Computed values

Crystal, Space group, Method, Result
Ta-Ru compound Ta3Ru, Pm-3n, PBEsol, room-temperature resistivity 22.6 μΩ·cm
lanthanum yttrium copper oxide (LaYCu2O4), P-3m1, BLYP, formation energy -2.55 eV per atom